Simulation summary

## C10H10CoN4O4 (P21/c, #14)
r²SCAN+rVV10 results
average atomic basin volume of cobalt from Bader analysis: 9.6 Å3
average atomic basin volume of carbon from Bader analysis: 8.1 Å3
average atomic basin volume of oxygen from Bader analysis: 14.3 Å3
average atomic basin volume of nitrogen from Bader analysis: 11.5 Å3
average atomic basin volume of hydrogen from Bader analysis: 5.0 Å3

## CoAgLiF6 (C2/c, #15)
r²SCAN+U results
average atomic basin volume of lithium from Bader analysis: 2.8 Å3
average atomic basin volume of silver from Bader analysis: 15.3 Å3
average atomic basin volume of cobalt from Bader analysis: 7.2 Å3
average atomic basin volume of fluorine from Bader analysis: 13.6 Å3

## jamesonite (FePb4Sb6S14)
DFT (r2SCAN) results
average atomic basin volume of lead from Bader analysis: 24.3 Å3
average atomic basin volume of iron from Bader analysis: 11.8 Å3
average atomic basin volume of antimony from Bader analysis: 23.0 Å3
average atomic basin volume of sulfur from Bader analysis: 27.0 Å3

## AlBaF6 (Fm-3m, #225)
DFT (r2SCAN) results
average atomic basin volume of barium from Bader analysis: 26.7 Å3
average atomic basin volume of aluminum from Bader analysis: 3.0 Å3
average atomic basin volume of fluorine from Bader analysis: 16.9 Å3

## Co2Rb5O4 (P-1, #2)
DFT (r2SCAN) results
average atomic basin volume of rubidium from Bader analysis: 27.2 Å3
average atomic basin volume of cobalt from Bader analysis: 21.2 Å3
average atomic basin volume of oxygen from Bader analysis: 18.3 Å3

## Ga9Co2Ca3 (Immm, #71)
DFT (r2SCAN) results
average atomic basin volume of calcium from Bader analysis: 13.3 Å3
average atomic basin volume of cobalt from Bader analysis: 15.6 Å3
average atomic basin volume of gallium from Bader analysis: 19.7 Å3

## In8PdCe2 (P4/mmm, #123)
DFT (r2SCAN) results
average atomic basin volume of cerium from Bader analysis: 22.4 Å3
average atomic basin volume of palladium from Bader analysis: 21.7 Å3
average atomic basin volume of indium from Bader analysis: 25.7 Å3

## Rh2Ni3Cr (C2/m, #12)
DFT (r2SCAN) results
average atomic basin volume of chromium from Bader analysis: 9.9 Å3
average atomic basin volume of nickel from Bader analysis: 11.1 Å3
average atomic basin volume of rhodium from Bader analysis: 14.8 Å3

## GaAu2Ba6 (Fmmm, #69)
r²SCAN+rVV10 results
average atomic basin volume of barium from Bader analysis: 40.8 Å3
average atomic basin volume of gold from Bader analysis: 43.1 Å3
average atomic basin volume of gallium from Bader analysis: 44.0 Å3

## BaTaNiS3 (P21/m)
DFT (r2SCAN) results
average atomic basin volume of barium from Bader analysis: 24.2 Å3
average atomic basin volume of nickel from Bader analysis: 11.6 Å3
average atomic basin volume of tantalum from Bader analysis: 13.2 Å3
average atomic basin volume of sulfur from Bader analysis: 22.8 Å3

## Mn4CrTi5 (P4/mmm, #123)
DFT (r2SCAN) results
average atomic basin volume of titanium from Bader analysis: 10.6 Å3
average atomic basin volume of chromium from Bader analysis: 18.1 Å3
average atomic basin volume of manganese from Bader analysis: 17.2 Å3

## Mn2CoPt9 (P4/mmm)
DFT (r2SCAN) results
average atomic basin volume of manganese from Bader analysis: 9.5 Å3
average atomic basin volume of cobalt from Bader analysis: 9.8 Å3
average atomic basin volume of platinum from Bader analysis: 16.5 Å3

## RuZrLi4O6 (C2, #5)
DFT (r2SCAN) results
average atomic basin volume of lithium from Bader analysis: 3.0 Å3
average atomic basin volume of zirconium from Bader analysis: 9.8 Å3
average atomic basin volume of ruthenium from Bader analysis: 10.7 Å3
average atomic basin volume of oxygen from Bader analysis: 13.7 Å3

## PtFe3As8 (P2/m, #10)
DFT (r2SCAN) results
average atomic basin volume of iron from Bader analysis: 11.0 Å3
average atomic basin volume of platinum from Bader analysis: 18.3 Å3
average atomic basin volume of arsenic from Bader analysis: 18.3 Å3

## Ir2Ce3B2N3 (I4/mmm, #139)
DFT (r2SCAN) results
average atomic basin volume of cerium from Bader analysis: 18.3 Å3
average atomic basin volume of iridium from Bader analysis: 17.0 Å3
average atomic basin volume of boron from Bader analysis: 4.9 Å3
average atomic basin volume of nitrogen from Bader analysis: 14.9 Å3

## AlSr2 (C2/m, #12)
DFT (r2SCAN) results
average atomic basin volume of strontium from Bader analysis: 35.7 Å3
average atomic basin volume of aluminum from Bader analysis: 54.7 Å3

## NiPd2 (Pnma)
DFT (r2SCAN) results
average atomic basin volume of nickel from Bader analysis: 10.9 Å3
average atomic basin volume of palladium from Bader analysis: 15.2 Å3

## Ag2CeLaSb4 (P4mm, #99)
r²SCAN+rVV10 results
average atomic basin volume of lanthanum from Bader analysis: 22.8 Å3
average atomic basin volume of cerium from Bader analysis: 21.7 Å3
average atomic basin volume of silver from Bader analysis: 20.2 Å3
average atomic basin volume of antimony from Bader analysis: 30.5 Å3

## NbI3 (C2/c, #15)
r²SCAN+rVV10 results
average atomic basin volume of niobium from Bader analysis: 15.8 Å3
average atomic basin volume of iodine from Bader analysis: 43.2 Å3

## MnN (P63/mmc, #194)
DFT (r2SCAN) results
average atomic basin volume of manganese from Bader analysis: 9.0 Å3
average atomic basin volume of nitrogen from Bader analysis: 12.4 Å3

## Mn8AgLa7O23 (Pm, #6)
r²SCAN+U results
average atomic basin volume of silver from Bader analysis: 19.1 Å3
average atomic basin volume of lanthanum from Bader analysis: 17.5 Å3
average atomic basin volume of manganese from Bader analysis: 8.0 Å3
average atomic basin volume of oxygen from Bader analysis: 11.9 Å3

## U2N2Te (I4/mmm, #139)
DFT (r2SCAN) results
average atomic basin volume of uranium from Bader analysis: 19.1 Å3
average atomic basin volume of nitrogen from Bader analysis: 12.2 Å3
average atomic basin volume of tellurium from Bader analysis: 35.3 Å3

## PaSc3Li4S8 (R-3m, #166)
DFT (r2SCAN) results
average atomic basin volume of lithium from Bader analysis: 3.8 Å3
average atomic basin volume of scandium from Bader analysis: 10.4 Å3
average atomic basin volume of protactinium from Bader analysis: 19.5 Å3
average atomic basin volume of sulfur from Bader analysis: 29.2 Å3